Computed values

theta-Al2O3 in C2/m, +1.12% shear strain between [100] and [010]; PBEsol; hole effective mass (harmonic mean over directions) 4.165 m_0; E$_{strain}$ 0.442 meV atom⁻¹; τ$_{shear}$ 1.347 GPa
CaMgZn$_2$Se$_4$ in Imm2, no. 44; LDA; hole effective mass (harmonic mean over directions) 0.595 m_0